| compound | symmetry | method | remark | formation enthalpy [eV per atom] |
|---|---|---|---|---|
| indium(III) phosphate (InPO4) | P6_222, no. 180 | DFT (r2SCAN) | - | -2.13 |
| ordered Cd0.75Hg0.25S | Pmm2, no. 25 | DFT-PBEsol | - | -0.54 |
| O5Pb4Sr | C2/m, no. 12 | BEEF-vdW | doubtful: it includes the strain energy of another functional's geometry | -1.39 |
| GeHgTe | P3m1, no. 156 | r2SCAN+rVV10 | - | 0.03 |
| MgS2Sc2Se2 | C2, no. 5 | MACE-MPA-0+D3(BJ) (machine-learned potential) | - | -1.50 |
| Al8As5PSb2 | R3m, no. 160 | DFT-PBEsol | - | -0.33 |
| orthorhombic CZGS | - | PET-OMAD-S (machine-learned potential) | - | -0.49 |
| GeSi10Sn | P3m1, no. 156 | DFT (LDA) | doubtful: it includes the strain energy of another functional's geometry | 0.06 |
| Hg3Pb3S2Se4 | P-3m1, no. 164 | optB88-vdW | doubtful: it includes the strain energy of another functional's geometry | -0.34 |
| SrMg2As2O8 | R-3 | DFT (r2SCAN) | - | -2.35 |
| BaCaSb | P4/nmm | DFT (r2SCAN) | - | -1.01 |
| Ni2PtTa | P4/mmm, no. 123 | BLYP | - | -0.36 |
| BBaF5 | Pmn2_1, no. 31 | AM05 | doubtful: it includes the strain energy of another functional's geometry | -3.30 |
| Se4TaTe2W2 | P3m1, no. 156 | mBEEF | doubtful: it includes the strain energy of another functional's geometry | -0.36 |
| Hf2NbTe6 | C2/m, no. 12 | rev-vdW-DF2 | - | -0.65 |
| CdPb3SnTe5 | R3m, no. 160 | SG4 | doubtful: it includes the strain energy of another functional's geometry | -0.31 |